Computed values

Task: estimate the r²SCAN result for a (10-11)-oriented surface of γ-molybdenum monocarbide in P-6m2 (C-terminated, with Mo beneath).
Answer: electron work function 4.38 eV
In the lab, MoC (phase not stated) shows a work function of 3.8 eV.

Q: What does r2SCAN+rVV10 with HSE06 band edges give for F incorporated on the S sublattice in ordered SrSe0.25S0.75 in C2/m (site 4i at 0.25 0 0.75)?
A: The number of singly occupied orbitals in the +1 charge state is 0.00 and the number of singly occupied orbitals in the 0 charge state is 1.